Calculated properties

HISS gives C on Si's site near the interface of SiO2 on the polar faces of 4H-SiC (1.3 Å into the amorphous SiO2 from interface 2, the C face, (000-1), of 4H-SiC against SiO2, at a site bonded to 4 O) (remark: one site in one model; includes a wider rearrangement of the stack; involves a charge that breaks a bond of the interface's own; the same calculation in HSE06 missed its lab check) an effective correlation energy U (charge -1) of -0.13 eV.